orthorhombic Nb2S(011) surface [Fmm2, No. 42] / r2SCAN+D4 / E_surf 1.92 J/m2
orthorhombic CaLu2O4 [Pnma, No. 62] / r2SCAN meta-GGA / calculated density 8.20 g/cm^3 / E_hull (compound itself excluded from the hull) 32 meV per atom / E_coh 6.80 eV per atom; vs experiment: density 8.09 g/cm³ (CaFe2O4 type, single crystal, X-ray diffraction)
triclinic Pd4AsS7 [P1, No. 1] / r2SCAN meta-GGA / bulk modulus 55 GPa
Co5Ta2Si2O14 [P-1] / r2SCAN+U+rVV10 / calculated density 5.75 g/cm^3 / E_hull (compound itself excluded from the hull) 62 meV per atom
rhombohedral Ni4Ga3Sb [R3, No. 146] / r2SCAN+rVV10 / calculated density 8.92 g/cm^3 / E_hull (compound itself excluded from the hull) 121 meV per atom / E_coh 4.20 eV per atom / density of states at the Fermi energy 0.41 per eV per atom
monoclinic Zr2AsN2 [C2/c, No. 15] / r2SCAN meta-GGA / bulk modulus 135 GPa
tetragonal CsAl3Sb2Te2 [I-4m2, No. 119] / HSE06 hybrid DFT / theoretical minimum direct energy gap 1.85 eV / theoretical band gap including spin-orbit coupling 1.62 eV
orthorhombic BaIn2Te4 [Cccm, No. 66] / r2SCAN+rVV10 / mean atomic volume 38.2 Å3/atom
orthorhombic CdAl2SiN4 [Cmc2_1, No. 36] / HSE06 hybrid DFT / theoretical minimum direct energy gap 3.63 eV / calculated density 4.68 g/cm^3
TiSbTe [P4/nmm] / r2SCAN meta-GGA / heat of formation -0.41 eV per atom
trigonal Hf12TlPbGe4C6 [P3, No. 143] / r2SCAN meta-GGA / mean atomic volume 16.6 Å3/atom
BaY2Hf4Se12 [P-31m] / r2SCAN+rVV10 / heat of formation -1.78 eV per atom
orthorhombic dibarium titanate [Pnma, No. 62] / r2SCAN meta-GGA / calculated density 5.97 g/cm^3 / E_coh 6.15 eV per atom; vs experiment: Ba2TiO4 (P21/c): density 5.3 g/cm³ (pycnometric)
Ba8Hf6O19(O2) [P1] / r2SCAN meta-GGA / net spin moment 0.00 μ_B/atom
monoclinic SeS3 [P2_1, No. 4] / r2SCAN+rVV10 / mean atomic volume 26.9 Å3/atom
cubic HfPdAuIn(111) surface [F-43m, No. 216] / r2SCAN meta-GGA / E_surf 1.34 J/m2
monoclinic ordered Ge0.05Si0.95C [Pm, No. 6] / r2SCAN+rVV10 / calculated density 3.39 g/cm^3 / E_hull (compound itself excluded from the hull) 22 meV per atom / E_coh 6.53 eV per atom
monoclinic Mg3Ru(SO4)4(11-2) surface [C2/m, No. 12] / r2SCAN meta-GGA / E_surf 0.88 J/m2
YPd3S4 [Pm-3n] / r2SCAN meta-GGA / bulk modulus 116 GPa
monoclinic MgVO2 [P2/c, No. 13] / r2SCAN meta-GGA / heat of formation -2.60 eV per atom
monoclinic GeSiAs [C2/m, No. 12] / r2SCAN+rVV10, with faces that a learned potential relaxed and DFT didn't / E_f (5 nm NP, from slabs relaxed by MLIP, not DFT) 0.144 eV per atom
tetragonal CrNiPt2 [P4/mmm, No. 123] / r2SCAN meta-GGA / mean atomic volume 13.7 Å3/atom
Hf6PtCd [F4132] / r2SCAN meta-GGA / calculated density 14.03 g/cm^3 / E_hull (compound itself excluded from the hull) 73 meV per atom / E_coh 5.89 eV per atom / density of states at the Fermi energy 0.92 per eV per atom
CsGaTe2 [I-42d] / r2SCAN+rVV10 / G-modulus 11 GPa / elastic modulus 28 GPa
BiAsO3 [Pna21] / r2SCAN meta-GGA / calculated density 6.44 g/cm^3 / E_hull (compound itself excluded from the hull) 40 meV per atom / E_coh 4.04 eV per atom
tetragonal LiMgSb(100) surface [P4_2/mmc, No. 131] / r2SCAN+rVV10 / E_surf 0.63 J/m2
monoclinic KLaMgTeO6 [P2_1/m, No. 11] / HSEsol / net spin moment 0.00 μ_B/atom
tetragonal Al4SnTe4 [I-4, No. 82] / r2SCAN+rVV10 / net spin moment 0.00 μ_B/atom
cubic Y6Ti17O43 [F-43m, No. 216] / r2SCAN meta-GGA / bulk modulus 169 GPa
Na4ZnTeO6 [C2/m] / HSE06 hybrid DFT / theoretical energy gap 3.76 eV
monoclinic CaY4AgAlBi [P2_1/m, No. 11] / r2SCAN meta-GGA / calculated density 5.32 g/cm^3 / E_hull (compound itself excluded from the hull) 65 meV per atom / E_coh 3.89 eV per atom / density of states at the Fermi energy 0.67 per eV per atom
trigonal Mg2SI2 [P-3m1, No. 164] / r2SCAN+rVV10 / calculated density 4.15 g/cm^3 / E_hull (compound itself excluded from the hull) 64 meV per atom / E_coh 3.27 eV per atom